Simulation summary

crystal  space group  system  theory  result
monoclinic silver copper oxide AgCu₂O₄  #12  -  r2SCANh  net magnetic moment 0.00 μB/atom
rhombohedral barium zinc palladium fluoride BaZn₆Pd₇F₄₂  #148  -  r2SCAN0  formation energy -2.03 eV/atom
orthorhombic copper(II) chromate  #63  -  r2SCAN+U  shear modulus 40 GPa; Young's modulus 104 GPa
CeMoO4Cl  C2/m  -  r²SCAN  density 4.17 g/cm³; energy above competing phases 13 meV/atom; cohesive energy 5.90 eV/atom
YBi2CuO4Br2  I-4m2  (001) surface, slab: large  the study of adsorption in HSE06 (starting from r2SCAN's structures)  adsorption energy of CO by HSE06 -0.84 eV
trigonal radium magnesium antimonide RaMg₂Sb₂  #164  -  r²SCAN  formation energy -0.91 eV/atom
cubic Na₃CaCuMo₃O₁₂  #206  (100) surface  r²SCAN  surface energy 0.41 J/m2
rhombohedral lead hafnium titanium oxide Pb₄HfTi₃O₁₂  #160  -  HSE  density 8.58 g/cm³; energy above competing phases 31 meV/atom